La₅CTe₄ (I4); r²SCAN+rVV10; unscreened plasma energy of free electrons: 3.17 eV; least unscreened plasma energy over polarisations: 2.96 eV; lowest plasmon: 10.80 eV; sunlight absorbed by an opaque piece: 66 %; daylight through a 10 nm film: 62 %; width of hyperbolic range: 0.00 eV
AlTaHfC (P6̄m2); r2SCAN meta-GGA; unscreened plasma energy of free electrons: 3.65 eV; least unscreened plasma energy over polarisations: 3.09 eV; lowest plasmon: 19.54 eV; sunlight absorbed by an opaque piece: 48 %; daylight through a 10 nm film: 29 %; width of hyperbolic range: 0.00 eV
Ca8Rh3Pt2 (Cmmm); r2SCAN meta-GGA; unscreened plasma energy of free electrons: 2.51 eV; least unscreened plasma energy over polarisations: 2.33 eV; lowest plasmon: 9.97 eV; plasmonic quality −ε1/ε2 at 633 nm: 0.37; sunlight absorbed by an opaque piece: 45 %; daylight through a 10 nm film: 38 %
K3ScZr2S6 (C2/m); r2SCAN meta-GGA; unscreened plasma energy of free electrons: 2.93 eV; least unscreened plasma energy over polarisations: 1.04 eV; lowest plasmon: 1.45 eV; width of clear window above plasmon: 1.30 eV; sunlight absorbed by an opaque piece: 72 %; daylight through a 10 nm film: 90 %
HfLa₃As₄ (Cmmm); r²SCAN+rVV10; unscreened plasma energy of free electrons: 3.49 eV; lowest plasmon: 0.93 eV; width of clear window above plasmon: 0.16 eV; sunlight absorbed by an opaque piece: 62 %; daylight through a 10 nm film: 38 %; width of hyperbolic range: 0.00 eV
WNb₁₄Ta (Cmmm); r2SCAN meta-GGA; unscreened plasma energy of free electrons: 7.34 eV; least unscreened plasma energy over polarisations: 6.85 eV; lowest plasmon: 11.01 eV; plasmonic quality −ε1/ε2 at 633 nm: 0.09; sunlight absorbed by an opaque piece: 31 %; daylight through a 10 nm film: 22 %
Sc3PdZn8 (R3m); r2SCAN meta-GGA; unscreened plasma energy of free electrons: 3.28 eV; least unscreened plasma energy over polarisations: 3.05 eV; lowest plasmon: 13.37 eV; plasmonic quality −ε1/ε2 at 633 nm: 0.35; sunlight absorbed by an opaque piece: 39 %; daylight through a 10 nm film: 30 %
Bi₂Zr₅ (C2/c); r2SCAN meta-GGA; unscreened plasma energy of free electrons: 1.65 eV; least unscreened plasma energy over polarisations: 1.57 eV; lowest plasmon: 16.45 eV; sunlight absorbed by an opaque piece: 44 %; daylight through a 10 nm film: 21 %; width of hyperbolic range: 0.00 eV